{"formula": "MgCd2S2Te", "sg": "P3m1", "case": "(11-20) surface, 8.5 Å film", "xc": "PBEsol+D3", "CBM depth below vacuum [eV]": 3.7}
{"formula": "Sn3Br2I4", "sg": "P-3m1", "case": "neutral I vacancy (site 2 of 2), 36-atom cell", "xc": "r2SCAN", "total spin magnetic moment of the cell [μB]": 1, "maximum spin magnetic moment on a single atom [μB]": 0.123}
{"formula": "Ti4AlSiN2", "sg": "P-6m2", "xc": "OFR2", "remark": "doubtful: it includes the strain energy of another functional's geometry", "ΔHf [eV/atom]": -1.3}
{"formula": "Al₄Mo", "sg": "No. 8", "case": "substitutional Pt impurity at the Mo site (10-fold site), 1 out of 6", "xc": "PBEsol", "substitution energy E_sub [eV]": -0.8}
{"formula": "YTlGeBr6", "case": "(11-20) film, about 14 Å thick (on the ordered crystal's own axes), with I for the outermost Br", "xc": "PBEsol", "calculated lowest direct band-gap energy E_dir [eV]": 3.011}
{"formula": "Al₂Zn₉Y₃", "sg": "No. 12", "case": "neutral Zn-site vacancy (8-fold site), pure-element reservoirs, 28-atom supercell", "xc": "PET-MAD-S 1.6 (machine-learned potential)", "formation energy [eV]": 1.6}
{"formula": "hafnium(IV) sulfide", "case": "substitutional Ti impurity at the Hf site in a sheet, Ti doping level: 25%", "xc": "HSE06", "CBM depth below vacuum [eV]": 5.2}
{"formula": "RhHf₃S₆ (112̄0)", "sg": "No. 148", "case": "12.1 Å thick", "xc": "r2SCAN", "E_vac − EF [eV]": 5.0}
{"formula": "Ca3LaAl8", "sg": "R3m", "xc": "PBEsol", "ΔHf [eV/atom]": -0.4}
{"formula": "Ni₄TiZr₂Sb₄", "sg": "No. 121", "case": "neutral Zr-site vacancy, pure-element reservoirs, 33-atom supercell", "xc": "r2SCAN+rVV10", "remark": "doubtful: it includes the strain energy of another functional's geometry", "formation energy [eV]": 4.2}
{"formula": "Pd₄RuTi₃ (110)", "sg": "No. 123", "case": "6.7 Å thick", "xc": "r2SCAN", "density of states within about 0.2 eV of the Fermi energy [states/eV per atom]": 0.858}
{"formula": "trichromium dicarbide", "sg": "No. 63", "xc": "r2SCAN", "density of states within about 0.4 eV of the Fermi energy [states/eV per atom]": 0.738}